Calculated properties

Formula; System; Theory; Remark; Hf 4f7/2 core ionization energy (relative to the vacuum level of the surface with no adsorbate, calibrated using one experimental peak) [eV]
HfO2(-111) (monoclinic, hydroxylated, 2.3 terminal OH nm⁻² + 2.3 bridging OH nm⁻²); "surface Hf atom (bonded to 6 O, and to N of the adsorbate; 1.8 Å below the adsorbate-free surface's top heavy atom) beside intact adsorbed SiH3(NMe2), coverage 0.76 per nm²"; PBEsol ΔSCF on r2SCAN+rVV10 geometries; "its lab check passed, but had no case like this; its calibration, in a metal, may not carry over; less sure for a transition metal in a compound"; 21.07